Calculated properties

compound  system  method  remark  adsorption energy for molecular (undissociated) adsorption, negative if favorable [eV]
amorphous SiO2 with 4.1 OH per nm²  trimethylaluminium adsorbed on a full inhibitor layer of (dimethylamino)trimethylsilane (bound by SiMe3(NMe2) + H* → SiC3H9* + C2H7N; 2.8 per nm²), less one molecule per cell,, 1.45 nm² cell  r2SCAN+rVV10  not checked against measurements; one patch of a glass that a learned potential made; the slab has a lower form  -0.96